At the PBEsol level, SrInAlSe4 [P4/nbm] shows a conduction-band effective mass of 0.25 m₀.
According to r2SCAN+D3(BJ), Al2Cl2I3Br [P1, triclinic] has a conduction-band effective mass of 0.91 m₀.
At the PBEsol level, Au2ZnSiS4 [I-4, tetragonal] shows a conduction-band effective mass of 0.11 m₀.
At the rev-vdW-DF2 level, K3Ag3Sb2 [R-3m] shows a conduction-band effective mass of 0.25 m₀.
At the LDA level, copper aluminum gallium sulfide (Cu3AlGa2S6) [C2/m, monoclinic] (remark: doubtful) shows a conduction-band effective mass of 0.31 m₀.
At the r²SCAN level, RbTlInNbTe4 [I222, orthorhombic] shows a conduction-band effective mass of 0.90 m₀.
At the PBEsol level, CdHgBe2Te4 [P3m1] shows a conduction-band effective mass of 0.08 m₀.
At the PBEsol level, SnPAsO6 [P312, trigonal] shows a conduction-band effective mass of 0.40 m₀.
According to r²SCAN, lead beryllium zinc sulfide (PbBeZn2S4) [P3m1, trigonal] has a conduction-band effective mass of 1.03 m₀.
According to r²SCAN, CsTlTeSe4 [Cm] has a conduction-band effective mass of 0.41 m₀.
At the optB88-vdW level, ordered SnS0.25Se1.75 [P3m1, trigonal] shows a conduction-band effective mass of 0.33 m₀.
At the r²SCAN level, La4Te2Se2H3F [Cm, monoclinic] shows a conduction-band effective mass of 0.36 m₀.
At the PBEsol level, MgPdO3 [R-3] shows a conduction-band effective mass of 1.99 m₀.
At the r²SCAN level, LiSr2NTe [P4/mmm] shows a conduction-band effective mass of 0.23 m₀.
At the r²SCAN level, KSrCO3F [P-6m2, hexagonal] shows a conduction-band effective mass of 0.61 m₀.
At the HISS level, sodium manganese tin chloride (Na2MnSnCl6) [R3, rhombohedral] (remark: doubtful) shows a conduction-band effective mass of 0.94 m₀.
According to HSE06, CdSnGe2O6 [R3] has a conduction-band effective mass of 0.87 m₀.
According to PBEsol, bismuth niobium oxide (BiNbO4) [Pbcn, orthorhombic] has a conduction-band effective mass of 1.20 m₀.
At the SOGGA11 level, CsNa2SbS4 [I-42m, tetragonal] (remark: doubtful) shows a conduction-band effective mass of 2.25 m₀.
At the mBEEF level, Sr2AsPS6 [R3, rhombohedral] shows a conduction-band effective mass of 1.01 m₀.
According to PBEsol, FrCsAgInCl6 [F-43m, cubic] has a conduction-band effective mass of 0.26 m₀.
At the r²SCAN level, Mg2Cd2Zn2Te5S [C2, monoclinic] shows a conduction-band effective mass of 0.15 m₀.
According to r²SCAN, Ba4CaO5 [I4/m] (remark: doubtful) has a conduction-band effective mass of 0.56 m₀.
At the r2SCAN+D3(BJ)-ATM level, ScBi3Se4Cl4 [Cm] shows a conduction-band effective mass of 0.32 m₀.